Calculated properties

Task: estimate the DFT (r2SCAN) result for ordered Sr0.75Ca0.25AuSb (space group Fmm2).
Answer: density of states within about 0.4 eV of the Fermi level 0.222 states/eV per atom and highest zone-centre vibration of the computed cell 176.3 cm⁻¹

Q: What does AM05 give for PdRuTi4 (space group P4/mmm)?
A: The density of states within about 0.4 eV of the Fermi level is 0.822 states/eV per atom.

Task: estimate the DFT (PBEsol) result for In2AlMgSr2 (space group P1).
Answer: density of states within about 0.4 eV of the Fermi level 0.456 states/eV per atom

Task: estimate the DFT (PBEsol) result for WTaN2 (space group P31m) (remark: doubtful).
Answer: density of states within about 0.4 eV of the Fermi level 0.513 states/eV per atom